Simulation summary

## Hf3Mn2Au (P4/mmm)
r2SCAN results
net moment: 0.00 μB per atom

## MoCrRh6 (P4/mmm)
r2SCAN results
net moment: 0.28 μB per atom

## Cs3MnO4 (cesium manganese oxide) (Imm2)
r2SCAN+U results
net moment: 0.25 μB per atom

## HfZr2Fe4As4 (hafnium zirconium iron arsenide) (Pm)
r2SCAN results
net moment: 0.00 μB per atom

## Zr2FeAg (P4/mmm)
r2SCAN results
net moment: 0.00 μB per atom

## Hf-Co compound Hf2Co7 (Fmmm)
r2SCAN results
net moment: 1.08 μB per atom

## Sr2FeF7 (strontium iron fluoride) (P2_1/c)
r2SCAN+U results
net moment: 0.00 μB per atom

## OsP3O9 (P-1)
r2SCAN results
net moment: 0.00 μB per atom

## Cl6 Cs2 Ge1 Mn1 (Fm-3m)
r2SCAN+U+rVV10 results
net moment: 0.00 μB per atom

## VTeS2 (P2/m)
r2SCAN+rVV10 results
net moment: 0.20 μB per atom

## KPtPaSe3 (potassium platinum protactinium selenide) (Cmcm)
r2SCAN+rVV10 results
net moment: 0.00 μB per atom

## B2 Gd1 K3 O6 (Pnnm)
r2SCAN results
net moment: 0.58 μB per atom